Simulation summary

rhombohedral AlIn<sub>6</sub>P<sub>4</sub>As<sub>3</sub> [No. 160] | GGA-PBEsol | calculated band-gap energy 0.2 eV